compound & symmetry & system & functional & remark & result & measured \\
\hline
MgCuO2 & Cmme & gold incorporated on the copper sublattice, 1 in 8 & DFT (r2SCAN) & - & substitution energy 2.54 eV & - \\
RhIn2 & P4/mmm & Co substituting for Rh, 1 in 8 & MACE-MPA-0 (machine-learned potential) & - & substitution energy 1.14 eV & - \\
Al$_3$IrCa$_3$Si$_2$ & - & (10$\bar{1}$0) surface slab, slab thickness of about 12 Å, indexed in the ordered cell, Ca atoms nearest the surface replaced with Sr & hybrid DFT (HSE06) & - & computed electronic band gap 0.00 eV & - \\
Hf$_5$Te$_4$ & I4/m, no. 87 & phosphorus replacing tellurium, site fraction 1/12 & optPBE-vdW & - & substitution energy -0.57 eV & - \\
GaInSe$_3$ & P2$_1$/m, no. 11 & - & PET-OMAD-S+D3(BJ) (machine-learned potential) & - & incompressibility 32 GPa & - \\
Zr2V2MoIr & Cmcm & - & PET-OMAD-S (machine-learned potential) & - & aggregate shear-wave velocity V$_S$ 2.217 km s⁻¹; elastic Debye temperature θ$_D$ 293.1 K & - \\
Mg3BN3 & P4/mmm & (110) surface, 8.7 Å film & TPSS & - & ionisation energy 3.78 eV & - \\
chalcopyrite CdGeAs2 & I-42d & In substituting for Ge, 1 in 8 & DFT (r2SCAN) & - & lattice parameter a 5.972 angstrom; c 11.49 angstrom; average of the 4 shortest interatomic distances from the doping site 2.611 angstrom; relative change in mean atomic volume 1.421 % & - \\
Ni$_7$TaAs$_2$ & I4/mmm, no. 139 & - & DFT (r2SCAN) & - & lattice parameter a 3.668 angstrom; c 19.02 angstrom; crystal density 9.625 g/cm^3; mean nearest-neighbor separation 2.399 angstrom; min. internuclear distance 2.332 angstrom & - \\
Sn$_2$AuZr$_6$ & P31m, no. 157 & neutral tin interstitial, 27-atom host supercell, chemical potentials taken from the elemental phases & PET-MAD-S 1.6 (machine-learned potential) & - & formation energy 1.86 eV & - \\
chalcopyrite CuBS$_2$ & - & rhenium replacing copper, site fraction 1/8 & DFT (PBEsol) & doubtful: the moment doesn't fit the electron count, so bands are partly filled on this k-mesh & total magnetization of the cell 0.667 Bohr magnetons; highest spin moment of any atom 0.288 Bohr magnetons & - \\
Ir$_7$Fe$_5$ & Cmmm, no. 65 & - & hybrid DFT (HSE06) & not the ground state & density of states within about 0.4 eV of the Fermi energy 0.520 states/eV per atom; spin polarization near the Fermi level -7.24 %; highest spin moment of any atom 3.581 Bohr magnetons & - \\
ordered In$_{0.5}$Ga$_{0.5}$Sb & Pm, no. 6 & sulfur replacing antimony (site 5 of 6), site fraction 1/12 & SCAN+rVV10 & doubtful: it includes the strain energy of another functional's geometry & substitution energy -0.59 eV & - \\
HgZn$_3$S$_3$Te & Amm2, no. 38 & - & DFT (PBEsol) & doubtful: the gap is so narrow that the bands may be inverted & hole conductivity effective mass (directional harmonic mean) 0.183 m_0 & - \\
Zn$_2$NiSc$_3$(010) surface & Cmmm, no. 65 & 6.9 Å thick & WC & - & density of states within about 0.2 eV of the Fermi energy 1.225 states/eV per atom & - \\
Ag$_2$Nb$_3$(110) surface & I4/mmm, no. 139 & 4.7 Å thick & hybrid DFT (HSE06) & - & WF 4.29 eV & - \\
InZnLa$_2$(110) surface & P4/mmm, no. 123 & 5.3 Å thick & DFT (r2SCAN) & doubtful: the cells may differ in a second way, such as a distortion that only some of them made, so their differences needn't come from the stated change & density of states within about 0.2 eV of the Fermi energy 1.175 states/eV per atom & - \\
Ru$_5$La$_2$Si$_4$ & Fmmm, no. 69 & neutral hydrogen interstitial, 33-atom simulation cell & SG4 & doubtful: the average over energy may be far from the value at the Fermi level itself, and can even change the other way & density of states within about 0.4 eV of the Fermi energy 0.332 states/eV per atom & - \\
IrRu$_2$Sc$_3$(10$\bar{1}$0) surface & P$\bar{3}$m1, no. 164 & 11.7 Å thick & r2SCAN+SOC & - & density of states within about 0.2 eV of the Fermi energy 0.543 states/eV per atom & - \\
RhGeTe(100) surface & Pbca, no. 61 & 9.5 Å thick & HISS & - & ionisation energy 5.35 eV & - \\
SiSbTe3 & R-3 & sheet, 2 layers & rVV10 & - & ionisation energy 4.99 eV & - \\
Bi$_5$Y$_6$Te(010) surface & C2/m, no. 12 & 13.2 Å thick & DFT (LDA) & - & computed electronic band gap 0.00 eV & - \\
RuCuAg$_2$Co$_2$ & C2/m, no. 12 & - & hybrid DFT (HSE06) & - & net magnetic moment μ 0.99 μB per atom & - \\
SnInCu(100) surface & P4/nmm, no. 129 & 4.5 Å thick & DFT (r2SCAN) & doubtful & density of states within about 0.2 eV of the Fermi energy 0.315 states/eV per atom & - \\
stannite Cu2HgGeS4 & I-42m & Ta substituting for Cu, 1 in 8 & hybrid DFT (HSE06) & - & computed maximum bandgap in the neighbourhood of the Fermi energy 0.867 eV; computed energy separation between the highest filled and lowest empty states 0.867 eV & undoped Cu2HgGeS4 (high-temperature orthorhombic, Pmn21): band gap = 1.6 eV \\
Ni$_4$TiZrHfAs$_2$P$_2$ & Pm, no. 6 & - & SevenNet-0 (machine-learned potential) & - & Hill-averaged shear modulus G$_H$ 49.55 GPa; Young's modulus (Voigt–Reuss–Hill average) 133.1 GPa; maximum zone-centre vibrational frequency of the computational cell 362.9 cm⁻¹; mixing energy relative to HfZrTiNi$_4$As$_4$ and HfZrTiNi$_4$P$_4$ in the Pm structure -12.20 meV per atom; Poisson's ratio from the Hill-averaged bulk and shear moduli 0.343; longitudinal sound velocity v$_l$ (polycrystalline) 5.203 km s⁻¹ & - \\
Cs2TaClBr5 & I4mm & Nb substituting for Ta, 1 in 4 & DFT (r2SCAN) & - & lattice parameter a 7.651 angstrom; c 10.75 angstrom; average of the 6 shortest interatomic distances from the doping site 2.576 angstrom; relative change in mean atomic volume 0.188 % & - \\
Ga$_5$NPAs$_3$(010) surface & Cm, no. 8 & 3.8 Å thick & hybrid DFT (HSE06) & - & surface energy 0.45 J/m2 & - \\
SrBaSiO$_4$ & P2$_1$/m, no. 11 & neutral vacant oxygen site (site 1 of 3), 28-atom host supercell, chemical potentials taken from the elemental phases & hybrid DFT (HSE06) & doubtful: it includes the strain energy of another functional's geometry & formation energy 5.90 eV & - \\
Ni$_2$HfSi$_2$ & I4/mmm, no. 139 & potassium replacing hafnium, site fraction 1/5 & DFT (PBEsol) & - & density of states within about 0.4 eV of the Fermi energy 0.592 states/eV per atom & - \\
RhIr$_4$Y$_2$B$_4$ & Fmmm, no. 69 & - & hybrid DFT (HSE06) & - & density of states within about 0.4 eV of the Fermi energy 0.215 states/eV per atom & - \\
BiAuPtBaSb(010) surface & P2$_1$/m, no. 11 & 9.6 Å thick & v2-sregTM & - & WF 3.72 eV & - \\